Calculated properties

Compound & Space group & Theory & per-atom electron population of the occupied Sb(5s) states & Band center ε_5s − EF of occupied Sb states [eV] & per-atom electron population of the occupied Sb(5p) states & Band center ε_5p − EF of occupied Sb states [eV] \\
\hline
Ni8Ge2Sb & #12 & r2SCAN meta-GGA & 1.6 & -10.98 & 3.6 & -5.12 \\